First-principles data

According to DFT-LDA, SnPt$_2$S$_2$Se$_4$ (No. 12) (remark: doubtful: it relaxed to a cell whose proportions differ from the given one's by over 8%) has a formation energy of -0.5 eV/atom.